Computed values

amorphous indium gallium zinc oxide with an atomic ratio of In:Ga:Zn = 5:1:3, O atom (bonded to 2 In, 1 Ga and 1 Zn; 2.78 Å from the defect) at interstitial H (charge -1; as H on metal; nearest metals In at 1.9 Å, In at 2.1 Å, Ga at 2.2 Å, Zn at 3.0 Å and Zn at 3.1 Å) by HSE06 on r²SCAN geometries (remark: such values missed their lab check; a learned potential made the glass; usually not the lowest form at this charge) -> quadrupole coupling C_Q of ¹⁷O 2.53 MHz
coherently strained Os on Pt(110), 1 ML thick by r²SCAN+rVV10 (remark: the slab's magnetism may be an artefact) -> work function 4.75 eV, shortest distance from the first layer to substrate Pt 2.57 Å, Bader charge per atom of the first layer 0.29 e, magnitude of the top layer's Hirshfeld spin moment per atom 0.92 μB, top layer's d-band centre relative to the Fermi level -1.76 eV
GaInO4Zn (P2/m), Al_Zn–O_i, Ga/Zn row ordering, q = +1, O site with 2 Ga neighbors at 1.89–1.90 Å and 2 Zn neighbors at 1.99–2.34 Å by r²SCAN (remark: such values missed their lab check, which had only other elements) -> initial-state Ga 2p binding-energy shift from the perfect crystal (one atom 2.6 Å from the defect's centre) 0.66 eV, initial-state Zn 2p binding-energy shift from the perfect crystal (one atom 3.0 Å from the defect's centre) 0.55 eV, initial-state Ga 2p binding-energy shift from the perfect crystal (one atom 3.0 Å from the defect's centre) 0.57 eV, initial-state Ga 2p binding-energy shift from the perfect crystal (one atom 3.2 Å from the defect's centre) 0.29 eV, initial-state Ga 2p binding-energy shift from the perfect crystal (one atom 3.3 Å from the defect's centre) 0.39 eV, initial-state Ga 2p binding-energy shift from the perfect crystal (one atom 3.4 Å from the defect's centre) 0.37 eV
defect complex of an oxygen vacancy and an added hydrogen atom near the a-Al2O3/a-InGaZnO4 heterointerface, z = 1.4 Å into amorphous Al2O3, with z = 0 at interface 2 by HSE06 (remark: one site in one model; shallow levels aren't counted; the passivant doesn't stay bonded at the defect; includes a wider rearrangement of the stack; its depth differs with its charge) -> stable charge across the gap of amorphous InGaZnO4 3 e